{"compound": "zincblende CdS", "system": "substitutional La on the Cd site, μi = μi(pure element) for every species", "method": "rev-vdW-DF2 with HSE06 band edges", "remark": "not checked against measurements", "ΔHf (EF = E_VBM + Eg/2) [eV]": -3.07, "energetically most favorable charge state, Fermi level halfway between VBM and CBM [e]": 1}
{"compound": "tetragonal SnO", "system": "As interstitial, μi = μi(pure element) for every species", "method": "rev-vdW-DF2 with HSE06 band edges", "remark": "an unsure finite-size correction; a lower state may be missing; not checked against measurements", "ΔHf (EF = E_VBM + Eg/2) [eV]": 2.89, "energetically most favorable charge state, Fermi level halfway between VBM and CBM [e]": -1}
{"compound": "YAG (Y3Al5O12)", "space_group": "Ia-3d", "system": "C on Y's site, with the pure elements as reservoirs", "method": "HSE", "remark": "a hybrid suits this metal reservoir poorly; not checked against measurements", "ΔHf (EF = E_VBM + Eg/2) [eV]": 11.57, "energetically most favorable charge state, Fermi level halfway between VBM and CBM [e]": 1, "formation energy in the +1 charge state with the Fermi level at the valence band maximum [eV]": 8.43, "formation energy in the 0 charge state with the Fermi level at the valence band maximum [eV]": 12.10, "formation energy in the -1 charge state with the Fermi level at the valence band maximum [eV]": 16.31, "formation energy in the -2 charge state with the Fermi level at the valence band maximum [eV]": 21.39}
{"compound": "Ga1 In1 O4 Zn1", "space_group": "R3m, No. 160", "system": "substitutional Sn on the In site, μi = μi(pure element) for every species", "method": "rev-vdW-DF2 with HSE06 band edges", "remark": "not checked against measurements", "ΔHf (EF = E_VBM + Eg/2) [eV]": -1.09, "energetically most favorable charge state, Fermi level halfway between VBM and CBM [e]": 1}
{"compound": "wurtzite GaN", "space_group": "P63mc", "system": "interstitial Ag, with the pure elements as reservoirs", "method": "HSE", "remark": "a lower state may be missing; not checked against measurements", "ΔHf (EF = E_VBM + Eg/2) [eV]": 6.74, "energetically most favorable charge state, Fermi level halfway between VBM and CBM [e]": 1, "formation energy in the +1 charge state with the Fermi level at the valence band maximum [eV]": 5.13}
{"compound": "Ga1 P1", "system": "substitutional Na on the Ga site, μi = μi(pure element) for every species", "method": "HSE", "remark": "not checked against measurements", "ΔHf (EF = E_VBM + Eg/2) [eV]": 2.71, "energetically most favorable charge state, Fermi level halfway between VBM and CBM [e]": -2, "formation energy in the +1 charge state with the Fermi level at the valence band maximum [eV]": 3.55, "formation energy in the 0 charge state with the Fermi level at the valence band maximum [eV]": 3.66, "formation energy in the -1 charge state with the Fermi level at the valence band maximum [eV]": 4.14, "formation energy in the -2 charge state with the Fermi level at the valence band maximum [eV]": 4.97}
{"compound": "rutile SnO2", "system": "substitutional Ba on the Sn site, μi = μi(pure element) for every species", "method": "rev-vdW-DF2 with HSE06 band edges", "remark": "not checked against measurements", "ΔHf (EF = E_VBM + Eg/2) [eV]": 4.48, "energetically most favorable charge state, Fermi level halfway between VBM and CBM [e]": -1}
{"compound": "ordered Hf0.5Zr0.5O2", "space_group": "Cmmm, No. 65", "system": "substitutional N on the O site, 4g site coordinated to 1 Hf and 2 Zr atoms, average bond length 2.10 Å, assuming pure elemental reservoirs", "method": "r²SCAN with HSE06 band edges", "remark": "not checked against measurements", "ΔHf (EF = E_VBM + Eg/2) [eV]": 4.62, "energetically most favorable charge state, Fermi level halfway between VBM and CBM [e]": -1}